Relaxed structures from a DFT study of Nb at the coincidence interface of Mo(110) with Ti(0001)

They can include metastable forms and reference structures, such as a clean host or a free molecule. Learned potentials proposed many of the starting structures, and made any amorphous part.

A periodic cell (Mo90NbTi56), relaxed in r2SCAN with the first 29 atoms held:
147
Lattice="0 7.7175 0 -13.6428 0 0 -0.4604 0.2847 22.5876" pbc="T T T"
Ti -8.291 3.054 19.287
Ti -9.329 5.986 19.28
Ti -10.351 1.197 19.369
Ti -13.25 1.734 19.386
Ti -2.464 1.994 19.376
Ti -5.329 2.305 19.384
Ti -11.328 4.028 19.397
Ti -0.557 4.403 19.378
Ti -3.414 4.654 19.372
Ti -6.286 5.035 19.383
Ti -12.299 6.763 19.404
Ti -1.513 7.059 19.379
Ti -4.371 7.33 19.373
Ti -7.268 7.846 19.357
Mo -0.627 0.633 21.62
Mo -8.83 0.688 21.631
Mo -3.367 0.73 21.611
Mo -9.736 3.237 21.642
Mo -1.538 3.235 21.611
Mo -4.283 3.332 21.618
Mo -13.357 5.752 21.632
Mo -2.453 5.841 21.608
Mo -7.922 5.859 21.638
Mo -5.194 5.923 21.632
Mo -11.559 0.61 21.684
Mo -6.092 0.772 21.662
Mo -12.452 3.169 21.651
Mo -7.003 3.317 21.664
Mo -10.648 5.784 21.671
Mo -12.922 1.675 1.249
Mo -4.738 1.71 1.246
Mo -2.008 1.693 1.227
Mo -0.188 4.249 1.236
Mo -2.918 4.274 1.228
Mo -1.098 6.829 1.23
Mo -3.828 6.851 1.236
Mo -10.179 1.664 1.283
Mo -7.471 1.707 1.293
Mo -11.093 4.235 1.269
Mo -8.373 4.263 1.301
Mo -5.651 4.288 1.256
Mo -12.011 6.814 1.26
Mo -9.274 6.818 1.3
Mo -6.563 6.86 1.273
Mo -11.117 0.401 3.483
Mo -8.377 0.404 3.489
Mo -5.645 0.407 3.481
Mo -2.925 0.409 3.466
Mo -0.204 0.398 3.467
Mo -12.026 2.97 3.475
Mo -9.292 2.978 3.49
Mo -6.552 2.977 3.486
Mo -3.832 2.985 3.469
Mo -1.112 2.974 3.465
Mo -12.936 5.54 3.471
Mo -10.206 5.55 3.487
Mo -7.463 5.547 3.489
Mo -2.02 5.55 3.462
Mo -4.738 5.556 3.472
Mo -12.948 1.689 5.702
Mo -10.212 1.687 5.707
Mo -7.478 1.691 5.714
Mo -4.751 1.693 5.71
Mo -2.031 1.691 5.702
Mo -11.125 4.26 5.706
Mo -8.388 4.262 5.709
Mo -5.661 4.265 5.713
Mo -2.937 4.264 5.704
Mo -0.216 4.262 5.698
Mo -12.038 6.833 5.702
Mo -9.301 6.833 5.708
Mo -6.568 6.837 5.713
Mo -3.845 6.838 5.707
Mo -1.124 6.834 5.7
Mo -11.128 0.399 7.911
Mo -8.395 0.41 7.919
Mo -5.672 0.412 7.94
Mo -2.949 0.404 7.933
Mo -0.224 0.396 7.918
Mo -12.044 2.97 7.906
Mo -9.308 2.98 7.918
Mo -6.577 2.985 7.934
Mo -3.858 2.98 7.938
Mo -1.132 2.97 7.923
Mo -12.952 5.541 7.914
Mo -10.217 5.547 7.914
Mo -2.041 5.545 7.928
Mo -7.49 5.557 7.93
Mo -4.765 5.555 7.94
Mo -12.964 1.654 10.11
Mo -10.226 1.667 10.109
Mo -7.502 1.733 10.143
Mo -4.776 1.722 10.146
Mo -2.054 1.682 10.135
Mo -11.13 4.233 10.116
Mo -0.231 4.232 10.117
Mo -8.397 4.281 10.122
Mo -2.959 4.268 10.142
Mo -12.06 6.803 10.094
Mo -9.313 6.834 10.128
Mo -1.144 6.816 10.127
Mo -6.599 6.88 10.148
Mo -3.866 6.852 10.146
Mo -5.689 4.303 10.151
Ti -13.851 0.313 12.343
Ti -11.18 0.268 12.299
Ti -12.102 2.808 12.287
Ti -12.946 5.432 12.3
Ti -2.946 0.404 12.394
Ti -5.7 0.525 12.388
Ti -8.447 0.59 12.365
Ti -1.128 2.894 12.372
Ti -9.415 3.027 12.352
Ti -3.874 3.023 12.394
Ti -6.647 3.134 12.411
Nb -10.295 5.49 12.412
Ti -2.023 5.506 12.39
Ti -4.787 5.636 12.394
Ti -7.564 5.734 12.392
Ti -13.167 1.606 14.725
Ti -2.427 1.988 14.734
Ti -5.296 2.376 14.737
Ti -11.243 3.872 14.748
Ti -0.479 4.32 14.726
Ti -3.383 4.678 14.743
Ti -6.24 5.127 14.749
Ti -12.228 6.599 14.728
Ti -1.457 7.025 14.724
Ti -4.346 7.381 14.75
Ti -7.219 0.228 14.788
Ti -10.256 1.093 14.807
Ti -8.278 3.125 14.88
Ti -9.278 6.015 14.917
Ti -2.857 0.353 17.05
Ti -0.935 2.652 17.042
Ti -1.891 5.37 17.042
Ti -5.71 0.764 17.064
Ti -8.634 1.223 17.061
Ti -11.678 2.12 17.065
Ti -3.816 3.05 17.052
Ti -6.625 3.475 17.053
Ti -9.711 4.108 17.082
Ti -12.624 4.888 17.063
Ti -4.758 5.762 17.06
Ti -7.571 6.198 17.051
Ti -10.763 7.027 17.081
Ti -13.618 7.631 17.052

A periodic cell (Mo89NbTi56), relaxed in r2SCAN with the first 29 atoms held:
146
Lattice="0 7.7175 0 -13.6428 0 0 -0.4604 0.2847 22.5876" pbc="T T T"
Ti -8.291 3.054 19.287
Ti -9.329 5.986 19.28
Ti -10.351 1.197 19.369
Ti -13.25 1.734 19.386
Ti -2.464 1.994 19.376
Ti -5.329 2.305 19.384
Ti -11.328 4.028 19.397
Ti -0.557 4.403 19.378
Ti -3.414 4.654 19.372
Ti -6.286 5.035 19.383
Ti -12.299 6.763 19.404
Ti -1.513 7.059 19.379
Ti -4.371 7.33 19.373
Ti -7.268 7.846 19.357
Mo -0.627 0.633 21.62
Mo -8.83 0.688 21.631
Mo -3.367 0.73 21.611
Mo -9.736 3.237 21.642
Mo -1.538 3.235 21.611
Mo -4.283 3.332 21.618
Mo -13.357 5.752 21.632
Mo -2.453 5.841 21.608
Mo -7.922 5.859 21.638
Mo -5.194 5.923 21.632
Mo -11.559 0.61 21.684
Mo -6.092 0.772 21.662
Mo -12.452 3.169 21.651
Mo -7.003 3.317 21.664
Mo -10.648 5.784 21.671
Mo -12.912 1.675 1.25
Mo -4.726 1.709 1.25
Mo -1.997 1.693 1.231
Mo -0.178 4.25 1.238
Mo -2.907 4.273 1.231
Mo -1.088 6.829 1.233
Mo -3.815 6.85 1.239
Mo -10.167 1.665 1.283
Mo -7.457 1.708 1.295
Mo -11.082 4.236 1.267
Mo -8.361 4.266 1.303
Mo -5.639 4.288 1.257
Mo -12 6.815 1.262
Mo -9.262 6.821 1.298
Mo -6.55 6.861 1.275
Mo -11.097 0.402 3.486
Mo -8.355 0.405 3.49
Mo -5.619 0.406 3.484
Mo -2.902 0.409 3.474
Mo -0.183 0.399 3.474
Mo -12.006 2.97 3.478
Mo -9.273 2.98 3.492
Mo -6.529 2.977 3.489
Mo -3.808 2.985 3.477
Mo -1.092 2.975 3.472
Mo -12.916 5.54 3.473
Mo -7.439 5.549 3.488
Mo -10.187 5.551 3.492
Mo -4.714 5.555 3.479
Mo -1.997 5.551 3.472
Mo -12.922 1.692 5.707
Mo -10.183 1.69 5.704
Mo -7.44 1.692 5.71
Mo -4.713 1.697 5.719
Mo -1.996 1.688 5.717
Mo -11.101 4.266 5.705
Mo -8.353 4.26 5.708
Mo -5.624 4.272 5.72
Mo -2.902 4.264 5.718
Mo -0.184 4.26 5.712
Mo -12.011 6.839 5.708
Mo -9.264 6.831 5.704
Mo -6.533 6.842 5.717
Mo -3.805 6.838 5.719
Mo -1.089 6.83 5.716
Mo -11.088 0.382 7.893
Mo -8.369 0.43 7.915
Mo -5.624 0.418 7.942
Mo -0.175 0.385 7.94
Mo -11.993 2.953 7.92
Mo -9.274 2.999 7.893
Mo -6.536 3 7.932
Mo -1.086 2.967 7.948
Mo -12.906 5.525 7.934
Mo -10.181 5.548 7.891
Mo -7.452 5.577 7.927
Mo -2.901 0.404 7.961
Mo -3.808 2.983 7.96
Mo -1.992 5.54 7.961
Mo -4.717 5.564 7.956
Mo -12.938 1.622 10.12
Mo -7.418 1.765 10.108
Mo -8.343 4.319 10.114
Mo -12.008 6.778 10.121
Mo -9.248 6.827 10.146
Mo -6.539 6.925 10.139
Nb -10.179 1.687 10.189
Mo -4.728 1.747 10.163
Mo -1.989 1.651 10.172
Mo -13.817 4.181 10.154
Mo -11.098 4.271 10.155
Mo -5.635 4.346 10.153
Mo -2.905 4.256 10.177
Mo -1.081 6.766 10.166
Mo -3.815 6.862 10.173
Ti -2.888 0.386 12.417
Ti -5.742 0.643 12.415
Ti -0.997 2.761 12.425
Ti -3.846 3.035 12.415
Ti -6.7 3.341 12.396
Ti -12.716 5.058 12.426
Ti -1.944 5.442 12.423
Ti -4.796 5.692 12.418
Ti -7.664 6.067 12.406
Ti -13.662 7.787 12.409
Ti -8.591 1.152 12.453
Ti -11.775 2.271 12.468
Ti -9.657 4.067 12.501
Ti -10.711 7.019 12.494
Ti -7.317 0.242 14.721
Ti -10.342 1.086 14.72
Ti -2.481 2.012 14.742
Ti -5.375 2.445 14.713
Ti -8.285 3.069 14.729
Ti -11.359 3.86 14.746
Ti -0.554 4.315 14.74
Ti -3.442 4.708 14.742
Ti -6.358 5.189 14.706
Ti -9.308 5.953 14.736
Ti -1.51 7.031 14.733
Ti -4.399 7.428 14.732
Ti -13.256 1.59 14.758
Ti -12.321 6.592 14.754
Ti -5.748 0.781 17.05
Ti -6.679 3.502 17.048
Ti -2.878 0.362 17.056
Ti -8.66 1.283 17.065
Ti -11.667 2.115 17.087
Ti -0.951 2.664 17.064
Ti -3.846 3.061 17.06
Ti -9.687 4.135 17.052
Ti -12.638 4.897 17.095
Ti -1.913 5.38 17.053
Ti -4.801 5.776 17.054
Ti -7.638 6.234 17.059
Ti -10.709 7.017 17.065
Ti -13.629 7.643 17.084

A periodic cell (Mo89NbTi56), relaxed in r2SCAN with the first 29 atoms held:
146
Lattice="0 7.7175 0 -13.6428 0 0 -0.4604 0.2847 22.5876" pbc="T T T"
Ti -8.291 3.054 19.287
Ti -9.329 5.986 19.28
Ti -10.351 1.197 19.369
Ti -13.25 1.734 19.386
Ti -2.464 1.994 19.376
Ti -5.329 2.305 19.384
Ti -11.328 4.028 19.397
Ti -0.557 4.403 19.378
Ti -3.414 4.654 19.372
Ti -6.286 5.035 19.383
Ti -12.299 6.763 19.404
Ti -1.513 7.059 19.379
Ti -4.371 7.33 19.373
Ti -7.268 7.846 19.357
Mo -0.627 0.633 21.62
Mo -8.83 0.688 21.631
Mo -3.367 0.73 21.611
Mo -9.736 3.237 21.642
Mo -1.538 3.235 21.611
Mo -4.283 3.332 21.618
Mo -13.357 5.752 21.632
Mo -2.453 5.841 21.608
Mo -7.922 5.859 21.638
Mo -5.194 5.923 21.632
Mo -11.559 0.61 21.684
Mo -6.092 0.772 21.662
Mo -12.452 3.169 21.651
Mo -7.003 3.317 21.664
Mo -10.648 5.784 21.671
Mo -12.913 1.679 1.25
Mo -4.726 1.713 1.249
Mo -1.998 1.697 1.23
Mo -2.908 4.277 1.232
Mo -0.179 4.254 1.238
Mo -1.089 6.833 1.233
Mo -3.817 6.854 1.239
Mo -10.168 1.67 1.282
Mo -7.458 1.713 1.295
Mo -11.082 4.24 1.268
Mo -8.361 4.27 1.302
Mo -5.64 4.292 1.258
Mo -12 6.818 1.261
Mo -9.262 6.825 1.3
Mo -6.55 6.865 1.274
Mo -11.099 0.41 3.488
Mo -8.356 0.414 3.489
Mo -5.622 0.414 3.485
Mo -2.905 0.417 3.474
Mo -0.186 0.406 3.471
Mo -12.007 2.978 3.479
Mo -9.273 2.988 3.491
Mo -6.529 2.985 3.489
Mo -3.811 2.992 3.477
Mo -1.093 2.983 3.473
Mo -12.917 5.548 3.474
Mo -10.188 5.559 3.491
Mo -7.442 5.556 3.491
Mo -4.716 5.563 3.48
Mo -2 5.559 3.471
Mo -12.922 1.705 5.709
Mo -10.181 1.699 5.704
Mo -7.445 1.706 5.713
Mo -4.715 1.708 5.719
Mo -1.998 1.699 5.717
Mo -11.1 4.276 5.703
Mo -8.353 4.273 5.707
Mo -5.626 4.284 5.721
Mo -2.904 4.275 5.717
Mo -0.189 4.275 5.708
Mo -9.269 6.843 5.708
Mo -1.092 6.843 5.713
Mo -12.015 6.85 5.704
Mo -6.536 6.855 5.719
Mo -3.81 6.851 5.719
Mo -11.088 0.407 7.895
Mo -8.37 0.448 7.918
Mo -5.629 0.437 7.948
Mo -0.179 0.399 7.939
Mo -12 2.962 7.901
Mo -9.282 3.012 7.905
Mo -6.538 3.009 7.935
Mo -1.089 2.977 7.944
Mo -12.906 5.539 7.932
Mo -10.183 5.575 7.891
Mo -7.456 5.593 7.929
Mo -2.904 0.415 7.961
Mo -3.812 2.997 7.959
Mo -4.72 5.576 7.956
Mo -1.998 5.558 7.953
Mo -12.925 1.637 10.113
Mo -7.439 1.791 10.116
Mo -13.839 4.208 10.137
Mo -8.324 4.337 10.115
Mo -12.015 6.846 10.139
Mo -9.258 6.889 10.138
Mo -6.545 6.947 10.14
Mo -10.162 1.685 10.157
Mo -1.998 1.66 10.171
Mo -4.729 1.758 10.167
Nb -11.088 4.275 10.188
Mo -2.903 4.266 10.174
Mo -5.642 4.357 10.154
Mo -1.086 6.784 10.164
Mo -3.821 6.871 10.174
Ti -2.89 0.386 12.42
Ti -5.745 0.644 12.414
Ti -8.631 1.126 12.425
Ti -11.707 2.14 12.448
Ti -0.97 2.754 12.413
Ti -3.831 3.041 12.414
Ti -6.687 3.325 12.406
Ti -12.728 5.034 12.438
Ti -1.943 5.436 12.424
Ti -4.795 5.693 12.416
Ti -7.658 6.055 12.402
Ti -13.668 7.77 12.418
Ti -9.574 3.998 12.529
Ti -10.657 6.914 12.523
Ti -7.323 0.222 14.71
Ti -10.318 1.05 14.733
Ti -2.465 2.008 14.735
Ti -5.354 2.432 14.72
Ti -8.262 3.016 14.74
Ti -11.342 3.828 14.722
Ti -0.559 4.304 14.748
Ti -3.44 4.705 14.743
Ti -6.355 5.173 14.705
Ti -1.509 7.021 14.734
Ti -4.4 7.416 14.735
Ti -13.249 1.588 14.75
Ti -9.282 5.9 14.753
Ti -12.319 6.58 14.751
Ti -5.751 0.775 17.048
Ti -2.876 0.359 17.053
Ti -8.648 1.266 17.074
Ti -11.668 2.109 17.081
Ti -0.95 2.652 17.065
Ti -3.836 3.055 17.061
Ti -6.671 3.498 17.05
Ti -9.687 4.112 17.054
Ti -12.626 4.884 17.088
Ti -1.909 5.377 17.054
Ti -4.798 5.768 17.055
Ti -7.631 6.228 17.064
Ti -10.707 7.002 17.068
Ti -13.622 7.634 17.081

A periodic cell (Mo89NbTi56), relaxed in r2SCAN with the first 29 atoms held:
146
Lattice="0 7.7175 0 -13.6428 0 0 -0.4604 0.2847 22.5876" pbc="T T T"
Ti -8.291 3.054 19.287
Ti -9.329 5.986 19.28
Ti -10.351 1.197 19.369
Ti -13.25 1.734 19.386
Ti -2.464 1.994 19.376
Ti -5.329 2.305 19.384
Ti -11.328 4.028 19.397
Ti -0.557 4.403 19.378
Ti -3.414 4.654 19.372
Ti -6.286 5.035 19.383
Ti -12.299 6.763 19.404
Ti -1.513 7.059 19.379
Ti -4.371 7.33 19.373
Ti -7.268 7.846 19.357
Mo -0.627 0.633 21.62
Mo -8.83 0.688 21.631
Mo -3.367 0.73 21.611
Mo -9.736 3.237 21.642
Mo -1.538 3.235 21.611
Mo -4.283 3.332 21.618
Mo -13.357 5.752 21.632
Mo -2.453 5.841 21.608
Mo -7.922 5.859 21.638
Mo -5.194 5.923 21.632
Mo -11.559 0.61 21.684
Mo -6.092 0.772 21.662
Mo -12.452 3.169 21.651
Mo -7.003 3.317 21.664
Mo -10.648 5.784 21.671
Mo -12.912 1.672 1.25
Mo -4.724 1.706 1.248
Mo -1.996 1.69 1.231
Mo -0.177 4.247 1.238
Mo -2.905 4.27 1.231
Mo -3.815 6.847 1.239
Mo -1.086 6.826 1.234
Mo -10.167 1.662 1.282
Mo -7.457 1.705 1.295
Mo -11.081 4.232 1.268
Mo -8.36 4.262 1.301
Mo -5.638 4.284 1.257
Mo -11.999 6.811 1.262
Mo -9.261 6.817 1.299
Mo -6.549 6.857 1.274
Mo -11.096 0.395 3.485
Mo -8.354 0.399 3.49
Mo -5.618 0.4 3.485
Mo -2.899 0.403 3.474
Mo -0.182 0.392 3.474
Mo -12.005 2.963 3.477
Mo -9.271 2.973 3.493
Mo -6.525 2.971 3.486
Mo -3.805 2.978 3.476
Mo -1.089 2.969 3.473
Mo -12.913 5.534 3.475
Mo -10.185 5.545 3.491
Mo -7.438 5.542 3.489
Mo -4.711 5.549 3.478
Mo -1.994 5.544 3.472
Mo -12.917 1.681 5.71
Mo -10.184 1.683 5.704
Mo -7.439 1.681 5.712
Mo -4.71 1.687 5.718
Mo -1.992 1.679 5.717
Mo -0.18 4.25 5.713
Mo -11.096 4.257 5.709
Mo -8.348 4.25 5.704
Mo -5.62 4.261 5.718
Mo -2.896 4.253 5.718
Mo -12.01 6.829 5.707
Mo -9.265 6.824 5.702
Mo -6.528 6.83 5.714
Mo -3.802 6.828 5.718
Mo -1.086 6.82 5.715
Mo -11.082 0.373 7.906
Mo -8.361 0.424 7.899
Mo -5.619 0.409 7.938
Mo -0.172 0.379 7.942
Mo -11.992 2.939 7.92
Mo -9.274 2.977 7.893
Mo -6.531 2.987 7.93
Mo -12.901 5.512 7.935
Mo -10.179 5.527 7.889
Mo -4.71 5.548 7.949
Mo -7.451 5.564 7.925
Mo -2.896 0.392 7.961
Mo -3.803 2.973 7.958
Mo -1.079 2.951 7.955
Mo -1.988 5.531 7.96
Mo -12.913 1.599 10.13
Mo -7.429 1.75 10.098
Mo -11.088 4.215 10.143
Mo -8.33 4.258 10.125
Mo -12.029 6.772 10.124
Mo -6.519 6.901 10.127
Mo -1.989 1.642 10.175
Mo -10.183 1.704 10.157
Mo -4.719 1.737 10.162
Mo -13.809 4.163 10.154
Mo -2.898 4.249 10.175
Mo -5.629 4.327 10.152
Nb -9.267 6.824 10.178
Mo -1.071 6.758 10.166
Mo -3.814 6.852 10.17
Ti -2.901 0.378 12.417
Ti -5.755 0.654 12.403
Ti -8.669 1.22 12.433
Ti -11.738 2.279 12.444
Ti -0.989 2.765 12.424
Ti -3.845 3.032 12.417
Ti -6.7 3.345 12.397
Ti -12.709 5.068 12.411
Ti -1.941 5.44 12.42
Ti -4.797 5.692 12.419
Ti -7.645 6.084 12.42
Ti -13.687 7.787 12.421
Ti -9.701 4.162 12.51
Ti -10.773 7.131 12.542
Ti -7.331 0.279 14.709
Ti -10.357 1.117 14.748
Ti -13.244 1.595 14.745
Ti -2.479 2.01 14.739
Ti -5.377 2.456 14.712
Ti -8.298 3.107 14.723
Ti -0.558 4.323 14.739
Ti -3.444 4.716 14.737
Ti -6.36 5.204 14.71
Ti -9.326 5.988 14.742
Ti -1.526 7.034 14.74
Ti -4.416 7.44 14.728
Ti -11.372 3.863 14.75
Ti -12.33 6.584 14.767
Ti -5.755 0.784 17.049
Ti -6.683 3.509 17.045
Ti -2.888 0.367 17.058
Ti -8.656 1.295 17.063
Ti -11.678 2.127 17.094
Ti -0.953 2.664 17.061
Ti -3.847 3.067 17.058
Ti -9.692 4.144 17.05
Ti -12.645 4.903 17.099
Ti -1.916 5.381 17.055
Ti -4.8 5.78 17.054
Ti -7.642 6.248 17.053
Ti -10.713 7.024 17.076
Ti -13.632 7.651 17.084

A periodic cell (Mo89NbTi56), relaxed in r2SCAN with the first 29 atoms held:
146
Lattice="0 7.7175 0 -13.6428 0 0 -0.4604 0.2847 22.5876" pbc="T T T"
Ti -8.291 3.054 19.287
Ti -9.329 5.986 19.28
Ti -10.351 1.197 19.369
Ti -13.25 1.734 19.386
Ti -2.464 1.994 19.376
Ti -5.329 2.305 19.384
Ti -11.328 4.028 19.397
Ti -0.557 4.403 19.378
Ti -3.414 4.654 19.372
Ti -6.286 5.035 19.383
Ti -12.299 6.763 19.404
Ti -1.513 7.059 19.379
Ti -4.371 7.33 19.373
Ti -7.268 7.846 19.357
Mo -0.627 0.633 21.62
Mo -8.83 0.688 21.631
Mo -3.367 0.73 21.611
Mo -9.736 3.237 21.642
Mo -1.538 3.235 21.611
Mo -4.283 3.332 21.618
Mo -13.357 5.752 21.632
Mo -2.453 5.841 21.608
Mo -7.922 5.859 21.638
Mo -5.194 5.923 21.632
Mo -11.559 0.61 21.684
Mo -6.092 0.772 21.662
Mo -12.452 3.169 21.651
Mo -7.003 3.317 21.664
Mo -10.648 5.784 21.671
Mo -12.911 1.677 1.249
Mo -4.727 1.711 1.248
Mo -1.997 1.695 1.233
Mo -2.907 4.275 1.232
Mo -0.177 4.252 1.238
Mo -1.088 6.831 1.234
Mo -3.816 6.852 1.239
Mo -10.167 1.668 1.282
Mo -7.457 1.711 1.294
Mo -11.081 4.238 1.266
Mo -8.36 4.268 1.302
Mo -5.638 4.29 1.258
Mo -12 6.817 1.262
Mo -9.261 6.823 1.299
Mo -6.551 6.863 1.274
Mo -11.097 0.405 3.486
Mo -8.357 0.41 3.489
Mo -5.621 0.412 3.484
Mo -2.905 0.415 3.474
Mo -0.184 0.401 3.476
Mo -12.005 2.972 3.476
Mo -9.271 2.984 3.49
Mo -6.529 2.982 3.49
Mo -3.808 2.99 3.481
Mo -1.09 2.978 3.472
Mo -12.913 5.542 3.472
Mo -10.187 5.555 3.49
Mo -7.44 5.553 3.49
Mo -4.717 5.561 3.479
Mo -1.997 5.555 3.471
Mo -12.914 1.699 5.706
Mo -10.181 1.697 5.707
Mo -7.444 1.699 5.713
Mo -4.719 1.7 5.72
Mo -1.995 1.693 5.717
Mo -11.095 4.269 5.703
Mo -8.353 4.27 5.708
Mo -5.627 4.276 5.721
Mo -2.907 4.26 5.707
Mo -0.178 4.263 5.709
Mo -12.009 6.845 5.705
Mo -9.265 6.838 5.707
Mo -3.811 6.846 5.718
Mo -1.084 6.844 5.703
Mo -6.537 6.852 5.716
Mo -11.081 0.403 7.9
Mo -8.374 0.436 7.919
Mo -0.166 0.404 7.947
Mo -11.985 2.963 7.92
Mo -9.279 3.006 7.903
Mo -6.543 2.999 7.937
Mo -12.879 5.534 7.937
Mo -10.184 5.56 7.896
Mo -7.454 5.583 7.932
Mo -5.633 0.426 7.952
Mo -2.91 0.424 7.968
Mo -3.814 2.98 7.966
Mo -1.071 2.956 7.957
Nb -1.989 5.547 7.968
Mo -4.741 5.569 7.961
Mo -12.906 1.628 10.124
Mo -7.445 1.78 10.109
Mo -8.351 4.328 10.113
Mo -11.995 6.803 10.131
Mo -9.262 6.873 10.141
Mo -6.554 6.937 10.145
Mo -10.17 1.71 10.158
Mo -4.737 1.748 10.173
Mo -1.991 1.654 10.181
Mo -13.808 4.186 10.16
Mo -11.077 4.26 10.161
Mo -5.646 4.347 10.161
Mo -2.909 4.251 10.199
Mo -1.067 6.779 10.188
Mo -3.822 6.865 10.187
Ti -2.893 0.384 12.425
Ti -5.752 0.646 12.413
Ti -8.647 1.149 12.417
Ti -11.715 2.197 12.447
Ti -0.977 2.748 12.425
Ti -3.842 3.039 12.416
Ti -6.7 3.331 12.393
Ti -12.699 5.026 12.42
Ti -1.938 5.433 12.431
Ti -4.802 5.695 12.425
Ti -7.672 6.055 12.396
Ti -13.664 7.769 12.408
Ti -9.656 4.058 12.504
Ti -10.692 6.983 12.513
Ti -7.33 0.239 14.705
Ti -10.334 1.065 14.731
Ti -13.247 1.583 14.749
Ti -2.476 2.011 14.742
Ti -5.37 2.444 14.716
Ti -8.283 3.047 14.72
Ti -11.354 3.834 14.736
Ti -0.554 4.31 14.745
Ti -3.444 4.709 14.744
Ti -6.364 5.186 14.704
Ti -9.3 5.927 14.742
Ti -12.32 6.574 14.749
Ti -1.512 7.028 14.737
Ti -4.406 7.427 14.738
Ti -5.755 0.779 17.047
Ti -6.681 3.503 17.045
Ti -2.879 0.361 17.055
Ti -8.653 1.279 17.067
Ti -11.671 2.112 17.088
Ti -0.95 2.656 17.063
Ti -3.843 3.058 17.059
Ti -9.685 4.123 17.053
Ti -12.633 4.891 17.093
Ti -1.913 5.377 17.054
Ti -4.801 5.771 17.055
Ti -7.636 6.238 17.058
Ti -10.71 7.008 17.07
Ti -13.624 7.637 17.081

A periodic cell (Mo89NbTi56), relaxed in r2SCAN with the first 29 atoms held:
146
Lattice="0 7.7175 0 -13.6428 0 0 -0.4604 0.2847 22.5876" pbc="T T T"
Ti -8.291 3.054 19.287
Ti -9.329 5.986 19.28
Ti -10.351 1.197 19.369
Ti -13.25 1.734 19.386
Ti -2.464 1.994 19.376
Ti -5.329 2.305 19.384
Ti -11.328 4.028 19.397
Ti -0.557 4.403 19.378
Ti -3.414 4.654 19.372
Ti -6.286 5.035 19.383
Ti -12.299 6.763 19.404
Ti -1.513 7.059 19.379
Ti -4.371 7.33 19.373
Ti -7.268 7.846 19.357
Mo -0.627 0.633 21.62
Mo -8.83 0.688 21.631
Mo -3.367 0.73 21.611
Mo -9.736 3.237 21.642
Mo -1.538 3.235 21.611
Mo -4.283 3.332 21.618
Mo -13.357 5.752 21.632
Mo -2.453 5.841 21.608
Mo -7.922 5.859 21.638
Mo -5.194 5.923 21.632
Mo -11.559 0.61 21.684
Mo -6.092 0.772 21.662
Mo -12.452 3.169 21.651
Mo -7.003 3.317 21.664
Mo -10.648 5.784 21.671
Mo -12.912 1.677 1.25
Mo -1.997 1.695 1.232
Mo -2.907 4.275 1.232
Mo -0.178 4.252 1.239
Mo -1.088 6.831 1.236
Mo -3.816 6.852 1.238
Mo -10.166 1.667 1.282
Mo -7.457 1.71 1.295
Mo -4.725 1.711 1.25
Mo -11.082 4.238 1.268
Mo -8.36 4.267 1.302
Mo -5.64 4.29 1.257
Mo -11.999 6.817 1.26
Mo -9.261 6.822 1.298
Mo -6.55 6.863 1.275
Mo -11.096 0.403 3.483
Mo -8.355 0.409 3.489
Mo -5.62 0.41 3.487
Mo -2.902 0.414 3.478
Mo -0.181 0.4 3.472
Mo -12.003 2.971 3.475
Mo -9.272 2.983 3.491
Mo -6.528 2.981 3.489
Mo -3.81 2.99 3.476
Mo -1.092 2.979 3.471
Mo -12.916 5.542 3.477
Mo -10.186 5.554 3.491
Mo -7.44 5.552 3.489
Mo -4.715 5.561 3.479
Mo -1.999 5.556 3.472
Mo -12.914 1.693 5.704
Mo -10.179 1.692 5.703
Mo -7.443 1.701 5.714
Mo -4.716 1.699 5.721
Mo -2.001 1.683 5.705
Mo -11.096 4.272 5.706
Mo -8.352 4.266 5.708
Mo -5.627 4.279 5.718
Mo -2.906 4.27 5.717
Mo -0.177 4.273 5.699
Mo -12.005 6.844 5.704
Mo -9.265 6.839 5.706
Mo -6.535 6.847 5.72
Mo -3.81 6.84 5.72
Mo -1.089 6.834 5.715
Mo -13.802 0.376 7.947
Mo -11.079 0.398 7.903
Mo -8.371 0.439 7.919
Mo -5.631 0.42 7.949
Mo -11.969 2.961 7.919
Mo -9.282 3.002 7.902
Mo -6.535 3.002 7.938
Mo -12.895 5.541 7.939
Mo -10.177 5.563 7.896
Mo -7.458 5.58 7.931
Mo -2.904 0.397 7.969
Mo -3.831 2.988 7.964
Nb -1.08 2.968 7.959
Mo -4.724 5.567 7.962
Mo -1.999 5.56 7.966
Mo -12.911 1.624 10.131
Mo -7.442 1.779 10.106
Mo -8.349 4.323 10.114
Mo -11.992 6.802 10.133
Mo -9.261 6.873 10.143
Mo -6.551 6.932 10.14
Mo -1.996 1.644 10.195
Mo -10.166 1.707 10.162
Mo -4.733 1.746 10.172
Mo -13.8 4.191 10.17
Mo -11.077 4.258 10.156
Mo -5.647 4.348 10.162
Mo -2.908 4.259 10.188
Mo -1.075 6.77 10.174
Mo -3.825 6.86 10.181
Ti -2.893 0.383 12.418
Ti -5.752 0.646 12.41
Ti -8.648 1.153 12.419
Ti -11.716 2.198 12.446
Ti -0.98 2.75 12.43
Ti -3.845 3.037 12.424
Ti -6.704 3.33 12.394
Ti -12.705 5.031 12.414
Ti -1.942 5.436 12.427
Ti -4.801 5.693 12.419
Ti -7.672 6.055 12.396
Ti -13.663 7.765 12.415
Ti -9.662 4.064 12.504
Ti -10.689 6.985 12.515
Ti -7.332 0.24 14.704
Ti -10.336 1.067 14.732
Ti -2.478 2.008 14.742
Ti -5.374 2.444 14.717
Ti -8.285 3.051 14.722
Ti -11.358 3.834 14.735
Ti -0.556 4.312 14.743
Ti -3.443 4.71 14.745
Ti -6.362 5.186 14.703
Ti -9.301 5.927 14.742
Ti -12.319 6.573 14.75
Ti -1.515 7.028 14.737
Ti -4.406 7.427 14.734
Ti -13.247 1.583 14.752
Ti -5.755 0.778 17.046
Ti -6.682 3.504 17.046
Ti -2.88 0.36 17.054
Ti -8.652 1.279 17.067
Ti -11.67 2.112 17.088
Ti -0.951 2.656 17.062
Ti -3.844 3.058 17.06
Ti -9.687 4.123 17.053
Ti -12.633 4.89 17.092
Ti -1.912 5.377 17.054
Ti -4.801 5.772 17.054
Ti -7.636 6.238 17.058
Ti -10.71 7.01 17.07
Ti -13.625 7.637 17.081
